DFT results

* Ru(0001) surface with a 1/4 ML p(2×2) oxygen adlayer in hcp hollow sites, surface O atom (bonded to 2 Ru, and to Si of the adsorbate; 0.6 Å above the adsorbate-free surface's top heavy atom) beside reacted SiCl4 (split into Cl2Si (on O and Ru) and 2 × Cl (on Ru)), θ = 0.99 nm⁻²: r2SCAN+rVV10 (remark: other products may be lower) shortest bond length O-Ru 2.14 Å, longest bond length O-Ru 2.34 Å, bond length O-Si (to the adsorbate) 1.65 Å